First-principles data

At the PBEsol level, Sm₂ZnAl (P4/mmm) shows a formation energy of -0.29 eV/atom. At the r²SCAN level, Hg4SSe3 (Cm) shows a formation energy of -0.25 eV/atom. According to PET-OMat-S (machine-learned potential), V₄NbSi₄ (I4/m) has a formation energy of -0.12 eV/atom. At the PBEsol level, scandium orthoarsenate (P2/c) shows a formation energy of -2.27 eV/atom. According to r²SCAN, barium disulfide (I4/mcm) has a formation energy of -1.67 eV/atom. At the TPSS level, Hf₄AgZn (P4/mmm) (remark: doubtful: it includes the strain energy of another functional's geometry) shows a formation energy of -0.15 eV/atom. According to PBEsol, TaNiSi (P-6m2) has a formation energy of -0.59 eV/atom. At the rVV10 level, SnMgSe₂ (P6₃mc) shows a formation energy of -0.77 eV/atom. At the PET-OMAD-S (machine-learned potential) level, PbZnSeTe (Cc) shows a formation energy of -0.39 eV/atom. At the HSE06 level, Pt10SnGe (P-1) shows a formation energy of -0.27 eV/atom. According to LDA, strontium aluminosilicate (P-3) has a formation energy of -3.37 eV/atom. At the vdW-DF-cx level, Cd₂ZnS₂Te (P3m1) shows a formation energy of -0.51 eV/atom. At the PBEsol level, Hf₃Co₂Cu (P4/mmm) shows a formation energy of -0.30 eV/atom. According to PET-OMat-S (machine-learned potential), Na₂LaSbTe₄ (P2/m) has a formation energy of -0.93 eV/atom. According to r²SCAN-L, Ga₃AlN₂P₂ (Cmm2) has a formation energy of -0.46 eV/atom. At the PET-OMat-S (machine-learned potential) level, LaPdIn₂Si (Imm2) shows a formation energy of -0.54 eV/atom. According to r²SCAN, CsSn₂F₅ (I4/mmm) has a formation energy of -2.53 eV/atom. According to r²SCAN+D4, KClF₂ (R-3m) has a formation energy of -1.84 eV/atom. According to LDA, MnCo₃Se₄ (P-43m) (remark: doubtful) has a formation energy of -0.31 eV/atom. At the PET-MAD-S 1.6 (machine-learned potential) level, BaSrCu (I4mm) shows a formation energy of 0.06 eV/atom. At the rVV10 level, SrOBr (C2/m) shows a formation energy of -2.25 eV/atom. At the LDA level, Cd3MgSe3Te (P3m1) shows a formation energy of -0.61 eV/atom. At the PBEsol level, Sc6Sn2C (P-3m1) shows a formation energy of -0.66 eV/atom. At the r²SCAN+D3(BJ)-ATM level, Zn₇S₆Te (Imm2) shows a formation energy of -0.93 eV/atom. According to r²SCAN, YTiMoIr₂ (I-4m2) has a formation energy of -0.67 eV/atom. At the LDA level, VMoGe₄ (C2/m) (remark: doubtful: it includes the strain energy of another functional's geometry) shows a formation energy of -0.23 eV/atom. At the r²SCAN level, SrNi₂Al₃ (P6/mmm) shows a formation energy of -0.40 eV/atom. According to LAK, IrAg₂Cu₃ (P2/m) (remark: doubtful: it includes the strain energy of another functional's geometry) has a formation energy of 0.22 eV/atom. According to PET-OMat-S (machine-learned potential), AgGaSeTe (I2₁2₁2₁) has a formation energy of -0.36 eV/atom. According to TM, BaSr₃O₃ (R3m) has a formation energy of -2.18 eV/atom. According to r²SCAN, WNb2C2Si (P63/mmc) has a formation energy of -0.31 eV/atom. According to r²SCAN, BeCu₂GeTe₄ (I-42m) has a formation energy of -0.18 eV/atom.